Q: What does DFT-r2SCAN give for Nd3Ag4Sn4 (space group #71) (remark: metallic, and in good metals electrons carry most of the heat)?
A: The bulk over shear modulus is 1.80, the longitudinal sound speed is 4.03 km/s, the transverse sound speed is 2.27 km/s, the mean sound speed is 2.53 km/s, the Debye temperature is 260 K and the minimum lattice thermal conductivity is 0.57 W/(m K).

Q: What does r²SCAN shifted to the HSE06 gap give for La3CuO6 (space group #36)?
A: The refractive index at long wavelengths is 2.11, the electronic permittivity is 4.44, the refractive index at 589 nm is 2.30, the birefringence at long wavelengths is 0.096, the birefringence at 589 nm is 0.191 and the onset of direct absorption at 1 per μm is 2.24 eV.